{"formula": "NH2/H-terminated GaN(10-10) (one NH2 on each surface Ga, one H on each surface N)", "case": "band of the wag of NH2 bonded to Ga and Hf (one mode per cell) at the reacting site after the step N-H* + HfCl4 → N-HfCl3* + HCl, 1.0 nm² per periodic cell", "xc": "r2SCAN+rVV10", "remark": "the product may have lower forms", "harmonic vibrational frequency [cm-1]": 905}
{"formula": "Y2O3(111) (bixbyite), fluorinated with 9.3 F atoms per nm²", "case": "etch step *YF3 + *O + HF(g) + HF(g) → *YF3-F + *O-H + HF(g) (HF splitting its H-F bond over YF3 and O, with a second HF as the proton's relay), A_cell = 1.94 nm²", "xc": "rev-vdW-DF2//r2SCAN+rVV10", "remark": "not checked against measurements; the surface has many forms, and lower ones may exist", "barrier height ΔE‡ above the adsorbed pre-reaction complex [eV]": 0.97, "ΔE‡ measured from the separated reactants [eV]": -0.37, "reverse barrier from the adsorbed products [eV]": 0.50}
{"formula": "β2(2×4) reconstruction of otherwise bare GaAs(001)", "case": "reaction Al(CH3)2* → AlCH3* + CH3* (decomposition of an adsorbed fragment; the group's CH3 moves to a surface Ga atom that is two bonds from its site, and its Al atom bonds to a surface As atom that is bonded to its site) at a threefold atom at the trench's edge and the dimer atom that it bears (Ga-CH3 and As-Al(CH3)2), in-plane supercell area 2.55 nm²", "xc": "ωB97M-V//r2SCAN+rVV10", "remark": "not checked against measurements; the surface rearranged as it relaxed", "reaction energy, E(products) − E(reactants) [eV]": 0.55}
{"formula": "SiCl3* → SiCl2* + Cl* over Ni-terminated δ-Ni2Si(100) (axes b < a < c) in the presence of 13.4 Si per nm²", "case": "slab cell with a surface area of 1.05 nm²", "xc": "harmonic transition-state theory on rev-vdW-DF2", "remark": "this method missed its lab check on clean surfaces' barriers; the surface itself rearranges; the layer rearranges into a higher form than its reference, and a lower one may exist; the barrier may be too high, as the path starts above the reactants' lowest state; the saddle has no imaginary mode on a rigid slab", "log10 of the reverse rate constant in s⁻¹ at 300 °C, per site at unit coverages": 1.5}
{"formula": "monoclinic HfO2", "sg": "P21/c, no. 14", "case": "W_i defect, spin magnetic moments of 1 and 0 μB in charge states +3 and +2, respectively", "xc": "HISS", "remark": "such values missed their lab check", "energy released on relaxing charge state +3 from the equilibrium geometry of charge state +2 to its own [eV]": 0.93, "electron–phonon coupling strength (Huang–Rhys factor) in charge state +3, from the geometry of charge state +2": 26, "effective vibrational quantum ħΩ at charge +3 along the generalized coordinate Q between charge states +3 and +2 [meV]": 29, "energy released on relaxing charge state +2 from the equilibrium geometry of charge state +3 to its own [eV]": 0.90, "electron–phonon coupling strength (Huang–Rhys factor) in charge state +2, from the geometry of charge state +3": 26, "effective vibrational quantum ħΩ at charge +2 along the generalized coordinate Q between charge states +3 and +2 [meV]": 28}
{"formula": "gas-phase reaction SiCl(CH3)2(OH) + H2O → SiCl(CH3)(OH)2 + CH4", "xc": "r2SCAN-D4//ωB97X-D3(BJ)", "remark": "the same calculation in ωB97M-V missed its lab check on activation energies", "activation enthalpy at 298 K relative to the separated reactants on the singlet surface [kJ mol⁻¹]": 143.1}
{"formula": "Si dangling bond (backed by three Si) with added F near the interface of SiO2 on Si0.75Ge0.25(001) strained to Si", "case": "in the Si0.75Ge0.25, 0.8 Å away from interface 2", "xc": "HISS", "remark": "one site in one model; the site was built around H, so may be tight; a lower structure may be missing; not checked against measurements", "reaction energy ΔE of passivation by atom exchange with F2 molecules, for a Fermi level in the middle of the Si0.75Ge0.25 band gap (ΔE < 0 if exothermic) [eV]": -4.97, "passivation energy ΔE_pass with HF as precursor and 1/2 H2 as by-product (negative = exothermic), E_F at midgap of Si0.75Ge0.25 [eV]": -1.93}
{"formula": "gaseous W(CO)4(N2)", "case": "name: tetracarbonyl(dinitrogen)tungsten", "xc": "G0W0@ωB97X-D3(BJ)//ωB97X-D3(BJ)", "remark": "not checked against measurements", "vertical ionization energy from occupied level 7 (counted from the HOMO, degenerate levels as one) [eV]": 15.8, "vertical ionization energy from occupied level 8 (counted from the HOMO, degenerate levels as one) [eV]": 16.0, "vertical ionization energy from occupied level 9 (counted from the HOMO, degenerate levels as one) [eV]": 16.5, "vertical ionization energy from occupied level 10 (counted from the HOMO, degenerate levels as one) [eV]": 17.0, "vertical ionization energy from occupied level 11 (counted from the HOMO, degenerate levels as one) [eV]": 18.2, "vertical ionization energy from occupied level 12 (counted from the HOMO, degenerate levels as one) [eV]": 18.7}
{"formula": "V_As defect in the interface region of HfO2 on GaAs(110)", "case": "d = 0.9 Å from interface 1 on the GaAs side, upper GaAs (110) face contacting HfO2, 3×Ga + 1×Hf coordination", "xc": "r²SCAN", "remark": "one site in one model; one charge is only metastable; includes a wider rearrangement of the stack; not converged with the cell's size; the same calculation in HSE06 missed its lab check", "thermodynamic charge-state transition energy (+3/+1) from the valence band top of GaAs [eV]": -0.49, "thermodynamic charge-state transition energy (+2/+1) from the valence band top of GaAs [eV]": -1.02}
{"formula": "alpha-Al2O3", "case": "Rh_i defect, charge +2, spin 1/2, about Ci symmetry, nucleus: Rh with 6 O at 2.01 to 2.16 Å and 2 Al at 2.27 to 2.28 Å, part of the defect and with the most spin", "xc": "PBEsol on HSE06 geometries", "remark": "transition-metal guests' couplings missed their lab check; the orbital term is left out, and may be large", "¹⁰³Rh isotropic hyperfine coupling constant A_iso [MHz]": 19.2, "anisotropic ¹⁰³Rh hyperfine constant b (A∥ = a + 2b) [MHz]": -24.3}
{"formula": "Ti_Cu substitutional defect at the Σ5(210)[001] STGB in fcc Cu", "case": "areal density of 1 Ti per 0.14 nm² of interface, extension normal to the interface at 0 K, in-plane cell vectors frozen, 30-site bicrystal, minimum width 3.6 Å, interfaces 12 Å apart, strain relative to the Ti-free bicrystal length, tensile stress positive", "xc": "RPBE", "normal component of stress at 16.5% extension [GPa]": 13.2, "normal component of stress at 17.25% extension [GPa]": 13.1}
{"formula": "S replacing Si at the coincidence heterointerface of the tetragonal polymorph of MoSi2, (110) face, and the Ti-terminated (111) face of TiN", "case": "1 solute per 0.71 nm², 4:9 surface unit cell match, twist angle 0.1°, TiN strain 0.9% and 0.6%", "xc": "r²SCAN", "remark": "not checked against measurements; an idealized interface, with no sites tried inside the TiN", "min E_seg vs. substitutional solute in bulk MoSi2 (E_seg < 0: segregation favored) [eV]": -1.25}
{"formula": "amorphous In-Ga-Zn oxide (In:Ga:Zn = 1:2:1)", "case": "O atom (of a hydroxyl; neighbours Zn at 2.02 Å (which has 4 O), In at 2.22 Å (6 O), In at 2.28 Å (6 O); H at 0.989 Å; 0.99 Å from the defect) at interstitial H (charge -1; as a hydroxyl; nearest metals Zn at 2.3 Å, Ga at 2.6 Å, In at 2.7 Å, In at 2.7 Å and In at 2.8 Å)", "xc": "r²SCAN", "remark": "such values missed their lab check; a learned potential made the glass; metals trap two of the electrons, and in HSE06 such forms are almost never as stable as charge +1; includes a lasting rearrangement of the glass", "C_Q(¹⁷O) [MHz]": -4.69, "asymmetry parameter η of the electric field gradient tensor": 0.76}
{"formula": "single Zr atom on S-deficient freestanding monolayer GaS, one S atom removed from the top surface", "case": "at its adsorption site for approach from above", "xc": "r2SCAN+rVV10", "Bader partial charge of zirconium [e]": 1.35, "Hirshfeld atomic spin moment, Zr [μB]": 0.00, "total spin magnetic moment [μB]": 0.0, "shortest Zr–Ga interatomic distance [Å]": 2.60, "shortest Zr–S interatomic distance [Å]": 2.62}
{"formula": "β-Si3N4(0001) with 6.0 F and 6.0 NH per nm², after adsorbing 5.3 HF per nm²", "case": "reaction HF(g) → HF(surface, split or whole), 1.50 nm² cell", "xc": "HSE06//r2SCAN+rVV10", "remark": "not checked against measurements; a rebuilt layer, which a real surface needn't reach", "mean energy change of the reaction on going from 4.0 nm⁻² to this coverage [eV]": -1.07}
{"formula": "bare Al(111)", "case": "ordered monolayer of the sulfonic acid C10H5F17O3S (R-SO3H → RSO3* + ½ H2, R = 1H,1H,2H,2H-perfluorodecyl), 2.42 molecules per nm², 1 per cell", "xc": "BEEF-vdW on rev-vdW-DF2 geometries", "remark": "not checked against measurements", "substrate work function before coating [eV]": 4.29}
{"formula": "inward hopping of O atoms at the CoSi(100) surface with Co/Si termination", "case": "10.3 oxygen adatoms per square nanometer (8 per cell), all left on the surface but the most weakly bound, which moves from its best surface site to its best buried site no deeper than 2.15 Å", "xc": "BEEF-vdW + harmonic transition-state theory on rescaled rev-vdW-DF2 geometries and vibrations", "remark": "not checked against measurements; metastable, as a structure with a displaced host atom lies lower; the highest saddle may be that of a move along the surface; the saddle leads to a state with another adatom moved", "log₁₀(k/s⁻¹) at 200 °C": -2.9, "log₁₀(k/s⁻¹) at 300 °C": -0.1, "log₁₀(k/s⁻¹) at 400 °C": 1.9}
{"formula": "amorphous In-Ga-Zn oxide (In:Ga:Zn = 4:2:3)", "case": "O atom (neighbours Ga at 1.90 Å (which has 4 O), Zn at 2.06 Å (4 O), In at 2.10 Å (4 O), In at 2.29 Å (5 O); 2.2 Å from the defect) at an O vacancy (charge +2; the missing O was bonded to 2 In, 1 Ga and 1 Zn; nearest metals In at 2.1 Å, Zn at 2.3 Å, Ga at 2.5 Å, In at 2.7 Å and In at 3.4 Å)", "xc": "r2SCAN ΔSCF", "remark": "not checked against measurements; a learned potential made the glass; without the cell's charged background, about 0.2 eV higher per unit of positive charge", "O 1s binding energy relative to the average for oxygen in the defect-free film [eV]": 0.83}
{"formula": "amorphous mixed oxide of indium, gallium and zinc in the atomic proportions 1:4:1", "case": "O atom (bonded to 2 In and 1 Ga; 3.02 Å from the defect) at an O vacancy holding one H (charge +1; as H on metal; the missing O was bonded to 3 Ga; nearest metals Ga at 1.8 Å, Ga at 2.0 Å, Ga at 2.5 Å, Ga at 3.4 Å and In at 3.6 Å)", "xc": "HSE06 on r2SCAN geometries", "remark": "such values missed their lab check; a learned potential made the glass", "C_Q(¹⁷O) [MHz]": 6.13}
{"formula": "FeCl2(10-14) slab", "case": "reaction Fe(CH3)* + Cl* + CH4(g) → Fe(CH3)2* + HCl(g) at a top Fe atom (originally bonded to 5 Cl), 1.50 nm² slab cell", "xc": "r2SCAN+rVV10", "remark": "not checked against measurements; another spin state is close in energy; includes a rearrangement of the surface", "energy of reaction for ligand uptake [eV]": 2.28}
{"formula": "Rh(Me-amd)(CO)2* → Rh(CH3NC(CH3)NCH2)(CO)2* + H* on Rh(111) with 10.2 O nm⁻² preadsorbed", "case": "1.57 nm² cell, Me-amd: N,N'-dimethylacetamidinate", "xc": "harmonic transition-state theory on RPBE//rev-vdW-DF2", "remark": "may be too fast, as any rise to the separated fragments isn't counted; the reactant is unbound in this method, so this means little", "log10(k_f/s⁻¹) at 200 °C": 13.0, "log10(k_f/s⁻¹) at 300 °C": 13.1, "log10(k_f/s⁻¹) at 400 °C": 13.1}
{"formula": "indium zinc oxide (amorphous, 2 In per 1 Zn)", "case": "In atom (bonded to 4 O at 2.04 to 2.07 Å), defect-free, melt-quenched sample 3", "xc": "LAK on r2SCAN geometries", "remark": "such values missed their lab check, which had only other elements; a learned potential made the glass", "indium-115 quadrupolar coupling C_Q [MHz]": 304}
{"formula": "amorphous mixed oxide of indium, gallium and zinc in the atomic proportions 2:3:1", "case": "Ga atom (neighbours O at 1.82, 1.83, 1.85 and 1.93 Å; nearest metal In at 3.03 Å; 2.91 Å from the defect) at interstitial H (charge +1; as a hydroxyl; nearest metals Ga at 2.4 Å, Ga at 2.5 Å, Ga at 2.9 Å, Ga at 2.9 Å and In at 3.4 Å)", "xc": "r2SCAN ΔSCF", "remark": "not checked against measurements; a learned potential made the glass; without the cell's charged background, about 0.2 eV higher per unit of positive charge", "Ga 2p binding energy relative to the average for gallium in the defect-free film [eV]": 0.14}
{"formula": "paratellurite (TeO2)", "case": "Au_i defect, under the most favourable growth conditions for the dopant, Δμ_Au = 0 eV relative to the elemental phase", "xc": "r2SCAN with HSE06 band edges", "remark": "a lower state may be missing; an unsure finite-size correction; not checked against measurements", "defect formation energy at the valence band maximum (q = +3) [eV]": -1.33}
{"formula": "Ni monomer on bare ZrN(100)", "xc": "rev-vdW-DF2", "remark": "the same calculation in r2SCAN+rVV10 missed its lab check on barriers; the program warned about an electronic state", "hopping diffusion barrier E_hop along the lowest-barrier direction [eV]": 0.596}
{"formula": "bare cubic TaN(100), distorted", "case": "C atom (bonded to 2 F and C, and to Ta of the surface; C-F 1.38 to 1.42 Å, C-C 1.53 Å, C-surface Ta 2.27 Å) of intact adsorbed hexafluorobutadiene, coverage 0.65 per nm²", "xc": "RPBE ΔSCF on r2SCAN+rVV10 geometries", "remark": "its lab check passed, but had no case like this; the thin slab distorts; the surface is metastable, as it has a lower form; the slab is probably too thin, so it may be 0.4 eV off; at best metastable, as a reacted form is lower", "C 1s core-level binding energy (CLBE, Fermi-level reference, aligned to one measured peak) [eV]": 288.06}
{"formula": "4H-SiC", "sg": "P63mc, no. 186", "case": "Cl_C–P_Si center, 4H polytype, charge 0, Cs symmetry, local vibrational mode: the highest of 3, mostly of atoms other than the defect's P, in a phonon gap", "xc": "PBEsol at r2SCAN's lattice", "remark": "its lab check passed, but had no case like this", "harmonic frequency [cm-1]": 666}
{"formula": "reaction 2 MoCl4(g) + 8/3 (CH3)3CNH2(g) → Mo2N(s) + 8/3 CH3C(CH2)CH3(g) + 5/6 N2(g) + 8 HCl(g)", "xc": "RPBE//rev-vdW-DF2", "remark": "this method missed its lab check, putting depositions too far uphill", "reaction energy (electronic) [eV]": 4.02, "ΔG_rxn (200 °C, each gas at 1 bar) [eV]": -1.36, "ΔG_rxn (300 °C, each gas at 1 bar) [eV]": -2.27, "ΔG_rxn (400 °C, each gas at 1 bar) [eV]": -3.19}
{"formula": "amorphous In-Ga-Zn oxide (In:Ga:Zn = 2:1:3)", "case": "O atom (bonded to 2 Ga and 1 Zn; 3.74 Å from the defect) at an O vacancy (charge +2; the missing O was bonded to 2 In and 2 Zn; nearest metals In at 2.4 Å, In at 2.4 Å, Zn at 2.6 Å, Zn at 3.4 Å and Zn at 3.5 Å)", "xc": "r²SCAN", "remark": "such values missed their lab check; a learned potential made the glass", "C_Q(¹⁷O) [MHz]": -4.18, "asymmetry parameter η of the electric field gradient tensor": 0.75}
{"formula": "monoclinic ZrO2", "sg": "P21/c", "case": "W on Zr's site, charge +1, spin 1/2, about C1 symmetry, nucleus: Zr with 7 O at 2.05 to 2.27 Å, 3.44 Å from the atom with the most spin", "xc": "HSE06", "remark": "hardly checked against measurements for such a metal; the isotropic part is numerically unsure by about 3 MHz; the isotropic part lacks core polarization", "⁹¹Zr isotropic hyperfine coupling constant [MHz]": -16.6}
{"formula": "amorphous mixed oxide of indium, gallium and zinc in the atomic proportions 3:1:1", "case": "O atom (bonded to 2 In and 2 Zn; 2.33 Å from the defect) at an O vacancy (charge +2; the missing O was bonded to 2 In and 2 Zn; nearest metals In at 2.0 Å, In at 2.2 Å, Zn at 2.6 Å, Zn at 2.9 Å and Zn at 3.1 Å)", "xc": "HSE06 on r2SCAN geometries", "remark": "such values missed their lab check; a learned potential made the glass; includes a lasting rearrangement of the glass", "C_Q(¹⁷O) [MHz]": -3.28}
{"formula": "formation of Ta(CH2)(CH3)2Cl2 and H2 from Ta(CH3)3Cl2 and a free H atom via gas-phase abstraction", "xc": "r2SCAN-D4//ωB97X-D3(BJ)", "remark": "the same calculation in ωB97M-V missed its lab check on transition metals' reaction enthalpies", "ΔH_r(T = 298 K) [kJ mol⁻¹]": -41.5}